Calculations on RuTl2Na3O6 (C2/m) with DFT (r2SCAN) yield an electrons per atom (filled shells, O 2p) of 5.0 and a band centre from the Fermi level (filled shells, O 2p) of -4.11 eV. Calculations on UOICl (R3m) with r²SCAN+rVV10 yield an electrons per atom (filled shells, I 5p) of 5.1, a band centre from the valence band top (filled shells, I 5p) of -2.31 eV, an electrons per atom (filled shells, Cl 3p) of 5.3 and a band centre from the valence band top (filled shells, Cl 3p) of -3.96 eV. With r²SCAN+U, we obtain for nickel aluminum oxide (Imma) an electrons per atom (filled shells, Ni 3d) of 8.2, a band centre from the valence band top (filled shells, Ni 3d) of -2.59 eV, an electrons per atom (filled shells, Al 3p) of 0.7, a band centre from the valence band top (filled shells, Al 3p) of -5.15 eV, an electrons per atom (filled shells, O 2p) of 5.2 and a band centre from the valence band top (filled shells, O 2p) of -3.92 eV. Calculations on Cd2RbCs2Cl7 (I4/mmm) with r²SCAN+rVV10 yield an electrons per atom (filled shells, Cs 5p) of 6.0, a band centre from the valence band top (filled shells, Cs 5p) of -6.14 eV, an electrons per atom (filled shells, Rb 4p) of 6.0, a band centre from the valence band top (filled shells, Rb 4p) of -8.63 eV, an electrons per atom (filled shells, Cd 4d) of 10 and a band centre from the valence band top (filled shells, Cd 4d) of -6.61 eV. Calculations on TaNbNiPd (P4mm) with DFT (r2SCAN) yield an electrons per atom (filled shells, Ta 5d) of 3.9, a band centre from the Fermi level (filled shells, Ta 5d) of -2.82 eV, an electrons per atom (filled shells, Nb 4d) of 4.2, a band centre from the Fermi level (filled shells, Nb 4d) of -2.67 eV, an electrons per atom (filled shells, Ni 3d) of 8.8 and a band centre from the Fermi level (filled shells, Ni 3d) of -2.23 eV. Calculations on Ho5Au2Sb (I4/mcm) with DFT (r2SCAN) yield an electrons per atom (filled shells, Ho 5d) of 2.1, a band centre from the Fermi level (filled shells, Ho 5d) of -1.97 eV, an electrons per atom (filled shells, Au 5d) of 9.5, a band centre from the Fermi level (filled shells, Au 5d) of -5.27 eV, an electrons per atom (filled shells, Sb 5s) of 1.5 and a band centre from the Fermi level (filled shells, Sb 5s) of -9.85 eV. With DFT (r2SCAN), we obtain for SrMg22Zn6 (Fm-3m) an electrons per atom (filled shells, Zn 3d) of 10 and a band centre from the Fermi level (filled shells, Zn 3d) of -7.62 eV. With DFT (r2SCAN), we obtain for Mg5Sc (Cmmm) an electrons per atom (filled shells, Sc 3d) of 2.3 and a band centre from the Fermi level (filled shells, Sc 3d) of -0.94 eV. Calculations on Al12Pd6La (R-3m) with DFT (r2SCAN) yield an electrons per atom (filled shells, Al 3p) of 2.1 and a band centre from the Fermi level (filled shells, Al 3p) of -3.82 eV. Calculations on Co15Fe2La2 (R-3m) with DFT (r2SCAN) yield an electrons per atom (filled shells, Co 3d) of 7.7 and a band centre from the Fermi level (filled shells, Co 3d) of -2.81 eV. Calculations on Bi3SnBa2 (Pnma) with r²SCAN+rVV10 yield an electrons per atom (filled shells, Ba 5p) of 6.0, a band centre from the Fermi level (filled shells, Ba 5p) of -14.19 eV, an electrons per atom (filled shells, Sn 5s) of 1.6, a band centre from the Fermi level (filled shells, Sn 5s) of -7.18 eV, an electrons per atom (filled shells, Sn 5p) of 2.6 and an electrons per atom (filled shells, Bi 6s) of 1.9. With DFT (r2SCAN), we obtain for jalpaite CuAg3S2 an electrons per atom (filled shells, Ag 4d) of 9.8, a band centre from the valence band top (filled shells, Ag 4d) of -4.04 eV, an electrons per atom (filled shells, Cu 3d) of 9.7, a band centre from the valence band top (filled shells, Cu 3d) of -2.49 eV, an electrons per atom (filled shells, S 3p) of 4.9 and a band centre from the valence band top (filled shells, S 3p) of -3.69 eV.